DFT results

HISS predicts that O vacancy with added N near the amorphous SiO2/amorphous InGaZnO4 interface (3.3 Å into the amorphous InGaZnO4 from interface 1) (remark: one site in one model; includes a wider rearrangement of the stack; a lower structure may be missing; the passivant doesn't stay bonded at the defect; an unsure charge correction; its depth differs with its charge; not checked against measurements) has a N binding energy with EF at the valence band edge of a-InGaZnO4 (free-atom reference, positive = bound) of 7.45 eV and a N binding energy with EF at midgap of a-InGaZnO4 (free-atom reference, positive = bound) of 3.90 eV.
HSE06 hybrid DFT gives O vacancy with added N near the amorphous Al2O3/amorphous InGaZnO4 interface (1.4 Å into the amorphous Al2O3 from interface 2) (remark: one site in one model; not checked against measurements) an energy gain on capture of a free N atom (positive if bound) without change of the charge state +1 of 4.26 eV and an energy gain on capture of a free N atom (positive if bound) without change of the charge state 0 of 6.05 eV.